Calculated properties

crystal & symmetry & measured & method & formation energy per atom [eV per atom] \\
\hline
ordered MgS0.5Se0.5 & P3m1, no. 156 & - & DFT-r2SCAN & -1.56 \\
TaSi3C2Ge2 & P-4m2, no. 115 & - & DFT-PBEsol & 0.14 \\
RbCdCO3F & P-6m2, no. 187 & - & DFT-PBEsol & -1.76 \\
Ca2Ir3Pb & R-3m, no. 166 & - & RPA@r2SCAN & -0.25 \\
LaBr3 (lanthanum bromide) & P63/mmc, no. 194 & LaBr3 (P63/m): formation enthalpy -907.2 kJ/mol, or -2.351 eV/atom & DFT-HSE06 & -2.09 \\
SnSi4C3Ge2 & Imm2 & - & r2SCAN+rVV10 & 0.23 \\
CaZn & P4/mmm, no. 123 & - & DFT-PBEsol & -0.19 \\
NaAcFeH6 & P3m1, no. 156 & - & mBEEF & -0.40 \\